{"compound": "cubic CsO4Cl", "space_group": "F-43m", "system": "+1.6% biaxial strain in the (001) plane", "method": "DFT-PBE", "remark": "doubtful: the result may owe much to the strain of another method's geometry", "lowest zone-center optical phonon frequency (negative if imaginary) [cm^-1]": -56.39}
{"compound": "L10 AuCu", "space_group": "P4/mmm", "system": "+1% biaxial strain in the (001) plane", "method": "PBE+SOC", "remark": "doubtful", "average Fermi velocity [10⁵ m/s]": 9.173}
{"compound": "LaYAl2O6", "space_group": "R32", "system": "-1% biaxial strain in the (0001) plane", "method": "DFT-PBE", "a-axis lattice constant [Å]": 5.309, "c [Å]": 13.06, "theoretical density [g/cm^3]": 5.902, "mean nearest-neighbour (NN) spacing [Å]": 1.991, "shortest La–X distance (X in the first shell) [Å]": 2.398, "longest center-to-vertex distance in the La coordination polyhedron [Å]": 2.398}
{"compound": "TiMo", "space_group": "R-3m", "method": "WC", "atomic volume [Å^3/atom]": 16}